{"compound": "rubidium hexabromotitanate(IV)", "space_group": "No. 87", "method": "r2SCAN meta-GGA", "lowest ω_opt(Γ) (< 0 if imaginary) [cm-1]": 18.64, "mean electronic dielectric constant ε∞": 3.711, "n_avg (long-wavelength limit, mean over directions)": 1.926}
{"compound": "MgTiO3", "space_group": "Cmc21", "method": "MACE-MPA-0 (machine-learned potential)", "lowest ω_opt(Γ) (< 0 if imaginary) [cm-1]": -92.94}
{"compound": "GaCl₂I", "space_group": "No. 12", "system": "pressurized to 1.5 GPa", "method": "DFT-LDA", "lowest ω_opt(Γ) (< 0 if imaginary) [cm-1]": 26.47}
{"compound": "Sr3N2", "space_group": "R-3c", "method": "r2SCAN meta-GGA", "lowest ω_opt(Γ) (< 0 if imaginary) [cm-1]": 89.40, "average κL at 300 K [W/m·K]": 4.044, "300 K lattice thermal conductivity (LTC) transverse to the c axis [W/m·K]": 3.837, "phonon thermal conductivity along the c-axis at 300 K [W/m·K]": 4.458, "isotopically pure lattice thermal conductivity κ_pure at 300 K, averaged over x, y and z [W/m·K]": 4.052}
{"compound": "Cu2CdSnSSe3", "space_group": "Cm", "method": "DFT (PBEsol)", "lowest ω_opt(Γ) (< 0 if imaginary) [cm-1]": 47.80}
{"compound": "BiMoN₃", "space_group": "No. 63", "method": "DFT (PBEsol)", "lowest ω_opt(Γ) (< 0 if imaginary) [cm-1]": -45.04}
{"compound": "arsenic dioxide", "space_group": "No. 229", "method": "DFT-LDA", "lowest ω_opt(Γ) (< 0 if imaginary) [cm-1]": 102.0}
{"compound": "Sr2Sc2O5", "space_group": "C2/m", "system": "at 10 GPa", "method": "r2SCAN meta-GGA", "lowest ω_opt(Γ) (< 0 if imaginary) [cm-1]": 130.1, "mean electronic dielectric constant ε∞": 3.974, "n_avg (long-wavelength limit, mean over directions)": 1.993}
{"compound": "AgHg₂GaS₄", "space_group": "No. 121", "system": "(001)-plane biaxial strain: +2%, cell clamped out of plane", "method": "HISS+SOC", "lowest ω_opt(Γ) (< 0 if imaginary) [cm-1]": 31.25}
{"compound": "Ga2SbBi", "space_group": "I-42d", "method": "DFT (PBEsol)", "lowest ω_opt(Γ) (< 0 if imaginary) [cm-1]": 37.58}
{"compound": "PtPdS₄", "space_group": "No. 14", "method": "r2SCAN+rVV10", "lowest ω_opt(Γ) (< 0 if imaginary) [cm-1]": 12.28}
{"compound": "AlSiS", "space_group": "R-3m", "system": "at 1 GPa", "method": "r2SCAN+D3(BJ)", "lowest ω_opt(Γ) (< 0 if imaginary) [cm-1]": 80.50, "average κL at 300 K [W/m·K]": 29.61, "300 K lattice thermal conductivity (LTC) transverse to the c axis [W/m·K]": 41.63, "phonon thermal conductivity along the c-axis at 300 K [W/m·K]": 5.570, "isotopically pure lattice thermal conductivity κ_pure at 300 K, averaged over x, y and z [W/m·K]": 30.29}
{"compound": "Hf₆PtAl₂", "space_group": "No. 189", "system": "pressurized to 8 GPa", "method": "PET-MAD-S 1.6 (machine-learned potential)", "lowest ω_opt(Γ) (< 0 if imaginary) [cm-1]": 86.27}
{"compound": "Ge₃CO₈", "space_group": "No. 1", "system": "with the lattice vectors of Si₃CO₈", "method": "HSE06 hybrid DFT", "lowest ω_opt(Γ) (< 0 if imaginary) [cm-1]": 23.74}
{"compound": "ZnRh₂In", "space_group": "No. 225", "method": "CHGNet 0.3.0 (machine-learned potential)", "lowest ω_opt(Γ) (< 0 if imaginary) [cm-1]": 94.48}
{"compound": "TaW₂MoN₄", "space_group": "No. 38", "method": "PET-MAD-S 1.6 (machine-learned potential)", "lowest ω_opt(Γ) (< 0 if imaginary) [cm-1]": 70.17}